Simulation summary

| Formula | System | Functional | Remark | Result |
|---|---|---|---|---|
| Ru(10-11) with adsorbed cyclo-C(CH2CH2)CHCHCHCH | - | RPBE//rev-vdW-DF2 | the same calculation in rev-vdW-DF2 missed its lab check | formation energy (against CH4(g) and H2(g)) 7.51 eV |
| defect of charge +2 consisting of holes self-trapped as a peroxide in a loosely packed amorphous InGaZnO4 network of density 5.53 g/cm³ | on atoms up to a few Å from a valence-band-edge O atom initially bound to Zn at 1.89 and 1.91 Å and to In at 2.13 Å, Fermi energy at the conduction band edge, with respect to the perfect film | HISS | a learned potential made the glass; not checked against measurements, and a related check on crystals missed; one site in one model | formation energy (charge +2) 4.47 eV |
| Mo(321) with adsorbed cyclo-CH2CH2CH2CHCHCH | - | r2SCAN+rVV10//rev-vdW-DF2 | the same calculation in rev-vdW-DF2 missed its lab check | formation energy (against CH4(g) and H2(g)) 3.77 eV |